KCaVO<sub>4</sub> (space group Pnma)
functional: r2SCAN
energy of formation: -2.85 eV/atom

VTc<sub>2</sub>Ge (space group Fm-3m)
functional: r²SCAN+rVV10
energy of formation: -0.38 eV/atom

Yb<sub>4</sub>Os<sub>7</sub>Ge<sub>6</sub> (space group Im-3m)
functional: r2SCAN
energy of formation: -0.34 eV/atom

CaB2O4 (space group P63)
functional: r2SCAN
energy of formation: -2.89 eV/atom
observed: CaB2O4 (Pbcn): formation enthalpy -3.075 eV/atom (298 K)

RbCdAs (space group P6<sub>3</sub>/mmc)
functional: r²SCAN+rVV10
energy of formation: -0.51 eV/atom

Sc<sub>13</sub>Hf<sub>15</sub>N<sub>29</sub> (space group Cm)
functional: r²SCAN+rVV10
energy of formation: -2.16 eV/atom

TiIr<sub>5</sub>Ga<sub>2</sub> (space group I4/mmm)
functional: r2SCAN
energy of formation: -0.58 eV/atom

Na<sub>3</sub>Li(C<sub>2</sub>O<sub>4</sub>)<sub>2</sub> (space group P-1)
functional: r²SCAN+rVV10
energy of formation: -1.69 eV/atom

Ni2FeSb (space group P4/nmm)
functional: r2SCAN
energy of formation: -0.03 eV/atom

Zn<sub>2</sub>AlSbSe<sub>2</sub> (space group C222)
functional: r2SCAN
energy of formation: -0.61 eV/atom

Bi<sub>5</sub>Te<sub>6</sub> (space group Cm), spin polarization neglected
functional: r²SCAN+rVV10
energy of formation: -0.17 eV/atom

In<sub>2</sub>Se<sub>3</sub> (space group R-3c)
functional: r²SCAN+rVV10
energy of formation: -0.65 eV/atom
observed: In2Se3 (SOL-A): formation enthalpy -78 kcal/mol (298 K)

La<sub>5</sub>NSe<sub>4</sub> (space group P-1), spin polarization neglected
functional: r2SCAN
energy of formation: -2.08 eV/atom

LiAlTa<sub>2</sub>Nb<sub>2</sub>O<sub>12</sub> (space group C2/m)
functional: r2SCAN
energy of formation: -2.98 eV/atom

HfSnS<sub>3</sub> (space group Pnma)
functional: r²SCAN+rVV10
energy of formation: -1.22 eV/atom

InHf<sub>4</sub>Sn<sub>2</sub>N<sub>3</sub> (space group R-3m)
functional: r2SCAN
energy of formation: -1.21 eV/atom

Rb<sub>31</sub>BaLaTi<sub>7</sub>O<sub>32</sub> (space group P1)
functional: r²SCANh
energy of formation: -2.21 eV/atom

CoSb<sub>3</sub> (space group Pnnm)
functional: r2SCAN
energy of formation: 0.05 eV/atom
observed: CoSb3 (Im-3): formation enthalpy -16 kcal/mol (single crystal, 298 K)

Ir2Ge3 (space group P63/mmc)
functional: r2SCAN
energy of formation: -0.24 eV/atom

Mg<sub>3</sub>SeS<sub>2</sub> (space group Immm)
functional: r²SCAN+rVV10
energy of formation: -1.61 eV/atom

RbAgIn<sub>2</sub>O<sub>4</sub> (space group P-3m1)
functional: r2SCAN
energy of formation: -1.49 eV/atom

Tl<sub>8</sub>Ru<sub>8</sub>O<sub>27</sub> (space group C2)
functional: r²SCAN+U
energy of formation: -0.99 eV/atom

In<sub>5</sub>N<sub>4</sub> (space group R3m)
functional: r²SCAN+rVV10
energy of formation: -0.10 eV/atom

Cs5LiY6Se12 (space group P321)
functional: r²SCAN+rVV10
energy of formation: -2.01 eV/atom